{"formula": "BaCa2LaAg4", "sg": "R-3m", "case": "Sr_Ba, 1 out of 4", "xc": "GGA-PBEsol", "substitution energy E_sub [eV]": -0.14}
{"formula": "Cu3AsS4", "sg": "I-42m", "case": "Ge substituting for Cu (site 1 of 2), 1 in 12", "xc": "HSE", "substitution energy E_sub [eV]": 1.68}
{"formula": "SnSi5C6", "sg": "R3", "case": "P_C (site 2 of 4), 1 out of 24", "xc": "GGA-PBEsol", "substitution energy E_sub [eV]": 2.02}
{"formula": "Ti2GaC MAX phase", "sg": "P63/mmc", "case": "F substituting for C, 1 in 8", "xc": "LDA", "remark": "doubtful: it includes the strain energy of another functional's geometry", "substitution energy E_sub [eV]": -1.75}